DFT results

Compound; Symmetry; System; Method; Remark; Result
SbOI; #129; -; r2SCAN+D3(BJ); -; median optical excitation energy 4.523 eV
Bi2S3; P21/m; -; HSE06+BSE; -; median optical excitation energy 3.370 eV
AgGaSO; #1; P1-ordered, unlike-pair fraction 55%; r2SCAN; doubtful: a label or description may not fit the structure that was computed; "median optical excitation energy 6.395 eV; ΔE vs. I212121 order 5.944 meV atom⁻¹"
YbI2; Pnnm; +5.4% shear strain between [001] and [100]; PBEsol; -; "median optical excitation energy 6.493 eV; strain energy per atom 2.604 meV atom⁻¹; stress in shear 0.398 GPa"
W2MoS2Se2Te2; #156; under biaxial strain of -1.5% in the (0001) plane; r2SCAN+D3(BJ); -; "median optical excitation energy 3.803 eV; strain energy per atom 7.365 meV atom⁻¹; mean in-plane stress (negative in compression) -3.617 GPa"
Xe; #194; -; rVV10; -; "median optical excitation energy 9.497 eV; E − E_bcc -10.73 meV atom⁻¹"
SrCaZr2O6; #123; -; PBEsol; -; median optical excitation energy 7.391 eV
Ge-III; -; -; PBEsol; -; median optical excitation energy 2.001 eV
ordered Hf0.5Zr0.5O3; #6; -; rev-vdW-DF2; -; median optical excitation energy 8.671 eV
CO; #62; external pressure of 0.5 GPa; evGW0@PBEsol; doubtful: the result may owe much to the strain of another method's geometry; median optical excitation energy 17.12 eV
Sb2S3; #167; -; r2SCAN; -; median optical excitation energy 3.749 eV
HfSiC2; R3m; +1.5% uniaxial strain along [0001]; r2SCAN; -; "median optical excitation energy 4.817 eV; strain energy per atom 3.173 meV atom⁻¹; applied uniaxial stress (σ > 0 for tension) 5.249 GPa"
2H delafossite CuAlO2; -; -; r2SCAN; -; median optical excitation energy 4.946 eV
CaNbVO6; #8; +4.5% [010]/[100] shear strain; Hartree-Fock; -; median optical excitation energy 17.75 eV
Al2B6N5P3; #156; +2% [1-100] uniaxial strain; TM; -; median optical excitation energy 6.989 eV
SiO2; P6322; -2.4% uniaxial strain along [11-20]; TASK; -; median optical excitation energy 17.21 eV